DFT results

monoclinic ZrO2 in P21/c, Ti on Zr's site next to a vacancy of O, charge +1, spin 1/2, on the O site with 3 Zr at a mean 2.09 Å, about C1 symmetry, nucleus: O with 2 Zr at 2.00 to 2.12 Å and 1 Ti at 2.11 Å, 2.11 Å from the atom with the most spin; r2SCAN on HSE06 geometries; net spin on the atom (in its Voronoi cell) 0.020 electrons
4H-silicon carbide, iridium substituting for silicon (IrSi), 4H polytype, charge -1, spin 1, on the hexagonal site of Si, about Cs symmetry, nucleus: Si with 4 C at 1.84 to 1.89 Å, 3.12 Å from the atom with the most spin; hybrid DFT (HSE06) (remark: the ground state is unsure); net spin on the atom (in its Voronoi cell) 0.024 electrons; net s spin on the atom (in its PAW sphere) 0.003 electrons; net p spin on the atom (in its PAW sphere) 0.005 electrons; net d spin on the atom (in its PAW sphere) 0.006 electrons
silicon, defect pair of a substitutional carbon dopant and a substitutional tellurium dopant (CSi–TeSi), charge +1, spin 1/2, about C3v symmetry, nucleus: C with 3 Si at 1.92 Å, part of the defect and with the most spin; r2SCAN on HSE06 geometries (remark: sensitive to the k-mesh); net spin on the atom (in its Voronoi cell) 0.579 electrons
aluminum nitride, defect pair of titanium substituting for aluminum and zinc substituting for aluminum (TiAl–ZnAl), charge +1, spin 1/2, about Cs symmetry, nucleus: Ti with 4 N at 1.89 to 1.93 Å, part of the defect, 4.95 Å from the atom with the most spin; DD-PBE0 on HSE06 geometries; net spin on the atom (in its Voronoi cell) 0.002 electrons
A-lanthana, germanium substituting for lanthanum (GeLa), charge -2, spin 1/2, about C1 symmetry, nucleus: La with 7 O at 2.34 to 2.88 Å and 1 Ge at 3.25 Å, 3.25 Å from the atom with the most spin; DD-PBE0 on HSE06 geometries (remark: this charge is never the stable one); net spin on the atom (in its Voronoi cell) 0.015 electrons
rutile stannic oxide, cobalt substituting for tin (CoSn), charge 0, spin 1/2, about D2h symmetry, nucleus: Sn with 6 O at 2.05 to 2.08 Å, 3.15 Å from the atom with the most spin, mean of 2 alike; hybrid DFT (HSE06); net spin on the atom (in its Voronoi cell) 0.000 electrons; net d spin on the atom (in its PAW sphere) -0.001 electrons
gallium(III) phosphide, defect pair of oxygen substituting for phosphorus and a gallium vacancy defect (OP–VGa), charge -1, spin 1/2, about C1 symmetry, nucleus: P with 4 Ga at 2.36 to 2.41 Å, 7.44 Å from the atom with the most spin; hybrid DFT (HSE06); net spin on the atom (in its Voronoi cell) 0.032 electrons; net s spin on the atom (in its PAW sphere) 0.002 electrons; net p spin on the atom (in its PAW sphere) 0.019 electrons
germanium, defect pair of a substitutional boron dopant and a substitutional sulfur dopant (BGe–SGe), at the measured lattice, charge 0, spin 1/2, about Cs symmetry, nucleus: Ge with 4 Ge at 2.44 to 2.45 Å, 6.1 Å from the atom with the most spin; hybrid DFT (HSE06); net spin on the atom (in its Voronoi cell) 0.025 electrons; net s spin on the atom (in its PAW sphere) 0.003 electrons; net p spin on the atom (in its PAW sphere) 0.012 electrons; net d spin on the atom (in its PAW sphere) 0.001 electrons
monoclinic gallium(III) oxide, defect pair of magnesium substituting for gallium and interstitial gallium (Mg_{Ga}–Ga_{i}), charge +1, spin 1/2, on the Ga site with 6 O at a mean 2.00 Å, about C1 symmetry, nucleus: Mg with 6 O at 2.01 to 2.17 Å, part of the defect, 3.22 Å from the atom with the most spin; r2SCAN on HSE06 geometries (remark: this charge is never the stable one); net spin on the atom (in its Voronoi cell) 0.000 electrons
HfZrO4 in Pc, N on O's site next to Y on Hf's site, polar orthorhombic phase, Hf and Zr in alternate (001) planes, charge +3, spin 1/2, on the O site with 2 Hf and 1 Zr at a mean 2.11 Å, about C1 symmetry, nucleus: Hf with 7 O at 2.07 to 2.34 Å, 3.19 Å from the atom with the most spin; PBEsol on HSE06 geometries; net spin on the atom (in its Voronoi cell) 0.009 electrons
baddeleyite-type hafnia, silver at an interstitial site (Ag_{i}), charge +2, spin 1/2, about Ci symmetry, nucleus: Hf with 7 O at 2.02 to 2.31 Å, 3.31 Å from the atom with the most spin, mean of 2 alike; PBEsol on HSE06 geometries; net spin on the atom (in its Voronoi cell) 0.001 electrons
C in Fd-3m, S on C's site next to interstitial C, charge +1, spin 1/2, about C1 symmetry, nucleus: C with 3 C at 1.43 to 1.53 Å and 1 S at 1.65 Å, 2.19 Å from the atom with the most spin; r2SCAN on HSE06 geometries; net spin on the atom (in its Voronoi cell) 0.040 electrons
cubic Y2O3 in Ia-3, Zr on Y's site next to Zr on Y's site, charge -1, spin 1/2, on the Y site with 6 O at a mean 2.28 Å and the Y site with 6 O at a mean 2.28 Å, about C1 symmetry, nucleus: Zr with 6 O at 2.16 to 2.26 Å, part of the defect and with the most spin; PBEsol on HSE06 geometries; net spin on the atom (in its Voronoi cell) 0.392 electrons
rutile germania, defect pair of nitrogen substituting for oxygen and nitrogen substituting for oxygen (NO–NO), charge +1, spin 1/2, about C1 symmetry, nucleus: Ge with 5 O at 1.87 to 1.89 Å and 1 N at 2.08 Å, 3.11 Å from the atom with the most spin; DD-PBE0 on HSE06 geometries (remark: this charge is never the stable one); net spin on the atom (in its Voronoi cell) 0.024 electrons
gallium(III) arsenide, hafnium substituting for gallium (HfGa), charge 0, spin 1/2, about D2 symmetry, nucleus: Ga with 4 As at 2.44 to 2.45 Å, 8.04 Å from the atom with the most spin, mean of 4 alike; DD-PBE0 on HSE06 geometries; net spin on the atom (in its Voronoi cell) 0.003 electrons
theta-aluminum oxide, defect pair of an oxygen vacancy defect and hydrogen at an interstitial site (Vac_{O}–H_{i}), charge 0, spin 1/2, on the O site with 3 Al at a mean 1.79 Å, about Cs symmetry, nucleus: Al with 1 H at 1.72 Å and 5 O at 1.85 to 2.01 Å, 3.37 Å from the atom with the most spin; r2SCAN on HSE06 geometries (remark: this charge is never the stable one); net spin on the atom (in its Voronoi cell) 0.056 electrons
β-Si3N4 in P63/m, Si on N's site next to Ti on Si's site, charge +2, spin 3/2, on the N site with 3 Si at a mean 1.74 Å, about Cs symmetry, nucleus: Si with 3 N at 1.73 to 1.76 Å, 2.56 Å from the atom with the most spin, mean of 2 alike; DD-PBE0 on HSE06 geometries (remark: the ground state is unsure); net spin on the atom (in its Voronoi cell) 0.171 electrons
rutile titania in P4_2/mnm, palladium substituting for titanium (PdTi), charge -2, spin 1, about D2h symmetry, nucleus: Pd with 6 O at 2.10 to 2.16 Å, part of the defect and with the most spin; r2SCAN on HSE06 geometries; net spin on the atom (in its Voronoi cell) 1.239 electrons
gallium(III) nitride, defect pair of boron substituting for gallium and manganese substituting for gallium (BGa–MnGa), charge 0, spin 2, about C1 symmetry, nucleus: Ga with 4 N at 1.95 to 1.96 Å, 3.18 Å from the atom with the most spin; hybrid DFT (HSE06); net spin on the atom (in its Voronoi cell) 0.007 electrons; net s spin on the atom (in its PAW sphere) 0.003 electrons; net p spin on the atom (in its PAW sphere) 0.003 electrons; net d spin on the atom (in its PAW sphere) 0.001 electrons
zinc blende SiGe, zinc at an interstitial site (Zn_{i}), an ordered alloy, charge +1, spin 1/2, about Td symmetry, nucleus: Si with 4 Ge at 2.40 Å, 9.91 Å from the atom with the most spin, mean of 12 alike; PBEsol on HSE06 geometries (remark: another electronic state than HSE06's; not a gapped ground state in this method); net spin on the atom (in its Voronoi cell) 0.005 electrons
antiferrodistortive STO, manganese substituting for titanium (MnTi), charge -1, spin 2, about C1 symmetry, nucleus: Ti with 6 O at 1.83 to 2.04 Å, 3.91 Å from the atom with the most spin; hybrid DFT (HSE06) (remark: some of the distortion may be the host's own); net spin on the atom (in its Voronoi cell) 0.021 electrons; net s spin on the atom (in its PAW sphere) 0.001 electrons; net p spin on the atom (in its PAW sphere) 0.002 electrons; net d spin on the atom (in its PAW sphere) 0.022 electrons
HfSiO4 in I41/amd, F on O's site next to interstitial H, charge +1, spin 1/2, about C1 symmetry, nucleus: Hf with 8 O at 2.11 to 2.27 Å, 4.11 Å from the atom with the most spin; hybrid DFT (HSE06) (remark: this charge is never the stable one); net spin on the atom (in its Voronoi cell) 0.005 electrons; net d spin on the atom (in its PAW sphere) 0.005 electrons
alpha-quartz silicon dioxide, defect pair of hafnium substituting for silicon and hafnium substituting for silicon (HfSi–HfSi), charge +1, spin 1/2, about C1 symmetry, nucleus: Si with 4 O at 1.59 to 1.63 Å, 3.53 Å from the atom with the most spin; PBEsol on HSE06 geometries; net spin on the atom (in its Voronoi cell) 0.000 electrons
disilicon dinitride oxide in Cmc2_1, cobalt substituting for silicon (CoSi), charge -2, spin 3/2, about C1 symmetry, nucleus: Si with 1 O at 1.64 Å and 3 N at 1.65 to 1.75 Å, 3.16 Å from the atom with the most spin; DD-PBE0 on HSE06 geometries; net spin on the atom (in its Voronoi cell) 0.006 electrons